Simulation summary

r²SCAN, from the optical spectrum predicts that the Ca-Pd-In compound CaPdIn4 [Cmcm] has a conduction-electron plasma energy of 5.29 eV.